Li<sub>4</sub>RhH<sub>5</sub> (space group I4/m) by PBEsol with the coupling to phonons => Sommerfeld coefficient γ 5.40 mJ/(mol K²)
BaGaSi<sub>5</sub> (space group Pnma) by r2SCAN => root-mean-square Fermi velocity 8.71 10⁵ m/s, plasma frequency along a 0.90 eV, plasma frequency along b 5.80 eV, plasma frequency along c 1.30 eV
(001)-oriented LiNbB<sub>4</sub> surface (space group Immm) by PBEsol => surface energy 2.93 J/m2
CsAgF<sub>2</sub> (space group P4/mmm) by HSE06 with spin-orbit coupling where it matters, averaged at 300 K, over all directions => mean hole mass in HSE06 1.01 mₑ